Computed values

Calculations on a regular Al-Sn bond near the interface of amorphous Al2O3 on SnO(001) (0.7 Å into the SnO from interface 1, total charge 0, reaction: Al-Sn + HF → Al-F + H-Sn) with r²SCAN+rVV10 (remark: one path at one site in one model; may include a change elsewhere in the stack; the end differs between HSE06 and r2SCAN; not checked against measurements) yield an EFS − EIS of 0.03 eV. Calculations on a regular gallium–oxygen bond near the interface of amorphous SiO2 on β-Ga2O3(-201) (0.0 Å into the β-Ga2O3 from interface 1, total charge 0, reaction: Ga-O + HF → Ga-F + H-O) with r²SCAN+rVV10 (remark: one path at one site in one model; may include a change elsewhere in the stack; not checked against measurements) yield an EFS − EIS of 0.11 eV. Calculations on HfO2/Si(001) interface with a nearby oxygen vacancy (2.7 Å into the amorphous HfO2 from interface 1, the upper (001) face of Si against HfO2, total charge 0, reaction: the O vacancy + H2 → 2 H on its cations) with HSE06 (remark: one path at one site in one model; the start was held apart, and is no minimum; the H2 is bound to the site; not checked against measurements) yield an EFS − EIS of -2.06 eV. With HSE06, we obtain for an As dangling bond on an As–As pair whose other back-bonds go to two Ga, near the Al2O3/As-terminated GaAs(001) interface (1.2 Å into the GaAs from interface 1, the upper As-terminated (001) face of GaAs against Al2O3, total charge 0, reaction: among the atoms of As• + HCl, a step that breaks Cl-H and forms As-H) (remark: one path at one site in one model; not checked against measurements) an EFS − EIS of -1.75 eV. Calculations on SiO2/Ge(001) interface with a nearby oxygen vacancy (0.5 Å into the amorphous SiO2 from interface 1, total charge 0, reaction: Si-Ge + H2 → Si-H + H-Ge) with HISS (remark: one path at one site in one model; an end point may not be fully relaxed; may include a change elsewhere in the stack; the path dips below its start; the reactants have a lower arrangement; not checked against measurements) yield an EFS − EIS of -0.95 eV. Calculations on a near-interface Si dangling bond backed by three C, SiO2 on 4H-SiC(1-100) (0.2 Å into the 4H-SiC from interface 1, total charge 0, reaction: Si• + HF → Si-F + H) with r²SCAN (remark: one path at one site in one model; the released atom ends up bonded, not free; the products have a lower arrangement; not checked against measurements) yield an EFS − EIS of 0.00 eV. With r²SCAN+rVV10, we obtain for a Si dangling bond (backed by three C) near the interface of Al2O3 on 4H-SiC(0001) (0.8 Å into the 4H-SiC from interface 1, the Si face, (0001), of 4H-SiC against Al2O3, total charge 0, reaction: Si• + NH3 → Si-NH2 + H) (remark: one path at one site in one model; an end point may not be fully relaxed; the path dips below its start; not checked against measurements) an EFS − EIS of -0.62 eV. Calculations on a regular Si-Si bond near the interface of SiO2 on Si0.75Ge0.25(001) strained to Si (1.6 Å into the Si0.75Ge0.25 from interface 1, total charge 0, reaction: Si-Si + H2S → Si-SH + H-Si) with RPBE (remark: one path at one site in one model; an end point may not be fully relaxed; the reactants have a lower arrangement; the products have a lower arrangement; not checked against measurements) yield an EFS − EIS of 1.08 eV. With HSE06, we obtain for a near-interface As dangling bond back-bonded to one Al, one Ga and one In in Al2O3/As-terminated In0.5Ga0.5As(001) (1.1 Å into the In0.5Ga0.5As from interface 1, the upper As-terminated (001) face of In0.5Ga0.5As against Al2O3, total charge 0, reaction: among the atoms of As• + NH3, a step that breaks As-As and N-H and forms As-H and As-N) (remark: one path at one site in one model; an end point may not be fully relaxed; not checked against measurements) an EFS − EIS of 0.74 eV. With HISS, we obtain for a Ge dangling bond with mixed back-bonding (two Si, one Ge) near SiO2-covered relaxed Si0.5Ge0.5(001) (0.5 Å into the Si0.5Ge0.5 from interface 2, total charge 0, reaction: Ge• + HCl → Ge-Cl + H) (remark: one path at one site in one model; the released atom ends up bonded, not free; not checked against measurements) an EFS − EIS of -0.62 eV. Calculations on a dangling bond of Ge3≡Ge• type near the Ge(001)/HfO2 interface (0.7 Å into the Ge from interface 2, the lower (001) face of Ge against HfO2, total charge 0, reaction: Ge-H + HF → Ge-F + H2) with r²SCAN (remark: one path at one site in one model; an end point may not be fully relaxed; the path dips below its start; not checked against measurements) yield an EFS − EIS of 0.24 eV.